WC gives CdMnTe2 [P4/mmm, no. 123] (remark: not the ground state; doubtful: it includes the strain energy of another functional's geometry) a relative total energy (Pmn21 phase taken as zero) of 53.95 meV per atom.